According to r2SCAN+rVV10, Sb2Se2S (Pnma) has an ε_static (polaron model input) of 60.8 and a mean longitudinal optical phonon energy ħω_LO of 20 meV.
According to r2SCAN, orthorhombic perovskite ZrCaO3 has an ε_static (polaron model input) of 37.5 and a mean longitudinal optical phonon energy ħω_LO of 74 meV.
At the r2SCAN+rVV10 level, 2H-WS2 shows an ε_static (polaron model input) of 10.7 and a mean longitudinal optical phonon energy ħω_LO of 47 meV.
At the r2SCAN level, CrCdO4 (I4_1/a) shows an ε_static (polaron model input) of 15.1 and a mean longitudinal optical phonon energy ħω_LO of 42 meV.